Calculations on C16H12K2O6 in P21/c with r2SCAN+rVV10 yield an electrons per atom (filled shells, K 3p) of 6.0, a band centre from the valence band top (filled shells, K 3p) of -11.33 eV, an electrons per atom (filled shells, H 1s) of 0.7, a band centre from the valence band top (filled shells, H 1s) of -5.73 eV, an electrons per atom (filled shells, C 2p) of 2.7 and a band centre from the valence band top (filled shells, C 2p) of -4.87 eV.
Calculations on GaSbF6 in C2/m with r2SCAN yield an energy above hull of 98 meV/atom, a cohesive energy of 3.93 eV/atom, a density of 4.11 g/cm³ and a formation energy with spin-orbit coupling of -2.586 eV/atom.
With r2SCAN+rVV10, we obtain for sodium thallium calcium chloride (NaTlCaCl4) in Imma an electron density of states mass of 3.9 m_e, an effective density of conduction states at 300 K of 1.9e+20 per cm³, a distance to the next conduction band of 0.02 eV, a hole mass of 1.6 m_e, a hole density of states mass of 5.6 m_e and an effective density of valence states at 300 K of 3.3e+20 per cm³.
Calculations on the La-Rh-Zn compound La2RhZn in P2/m with r2SCAN yield a formation energy of -0.52 eV per atom.
Calculations on BaAgGa2Ge in Imm2 with r2SCAN yield a field gradient Vzz (Ba) of 3.53 ×10²¹ V/m², a field gradient's asymmetry (Ba) of 0.19, a quadrupole coupling size (Ba) of 20.1 MHz, a highest NQR line (Ba) of 10.1 MHz, a field gradient Vzz (Ag) of -5.23 ×10²¹ V/m² and a field gradient's asymmetry (Ag) of 0.77.
Calculations on lanthanum zinc tin sulfide (La2ZnSnS5) in Cmc21 with r2SCAN yield a shear modulus of 27.4 GPa, a Young's modulus of 72.3 GPa, a Poisson ratio of 0.32, a density of 4.95 g/cm³, a hydrostatic bulk modulus of 62.9 GPa and a universal anisotropy index of 1.5.
Calculations on strontium platinum arsenide (SrPtAs) in P-6m2 with r2SCAN yield an interband ε2 (3 eV) of 6.4 and an interband ε2 (5 eV) of 5.6.
With r2SCAN, we obtain for zinc tin fluoride (Zn3SnF8) in Cm a distance to the next valence band of 0.72 eV.
With r2SCAN, we obtain for magnesium scandium zirconium sulfide (MgScZrS4) in Imma a plasma frequency of 2.76 eV, a rms Fermi velocity of 4.17 ×10⁵ m/s, a resistivity times mean free path of 27.8 ×10⁻¹⁶ Ω m², a lowest plasma frequency of 2.18 eV, a highest plasma frequency of 3.45 eV and a resistivity times mean free path along best axis of 18.9 ×10⁻¹⁶ Ω m².
Calculations on the Ca-Pd-Au-Al compound Ca2Pd3AuAl4 in P-4m2 with r2SCAN yield a states at Fermi level with spin-orbit coupling of 0.48 per eV per atom.
With r2SCAN, we obtain for strontium lanthanum iridium oxide (SrLaIrO6) in P-31c a calculated band gap of 0.00 eV.
Calculations on Ga2GeV12S24 in Imm2 with r2SCAN shifted to the HSE06 gap yield a calculated onset above band gap of 0.16 eV, an onset of direct absorption at 10 per μm of 1.50 eV, a direct absorption at 589 nm of 13 per μm and an efficiency of an ideal solar cell 0.5 μm thick by direct absorption of 27.7 %.
Calculations on barium titanium ruthenium oxide (Ba2Ti3Ru4O18) in P21/c with r2SCAN yield a formation energy of -2.23 eV per atom.
With r2SCAN shifted to the HSE06 gap, we obtain for barium hafnium oxide (Ba2Hf3O8) in C2/m a refractive index at 589 nm (along a) of 1.88, a refractive index at 589 nm (perpendicular to the ab plane) of 1.93 and a refractive index at 589 nm (along b) of 1.94.
With r2SCAN, we obtain for copper aluminum selenide (Cu7AlSe8) in C2 a mean Bader charge (Cu) of 0.49 e, a mean Bader charge (Al) of 2.19 e and a mean Bader charge (Se) of -0.71 e.
With r2SCAN+rVV10, we obtain for KUSe2Cl in P21/m a volume of 31.5 Å³ per atom.